First-principles data

Compound  Space group  Functional  Computed band gap [eV]
carbon dioxide  R-3c  DD-RSH-CAM  12.23
LiGdMgN2  P3m1  HSE06  2.62